Simulation summary

crystal & space group & method & result \\
\hline
IrZn & P-6m2 & GGA-PBEsol & room-temperature resistivity 8.8 micro-ohm cm \\
Co3Ge2Si & P-62m & r²SCAN & V/N 13.2 Å³/atom \\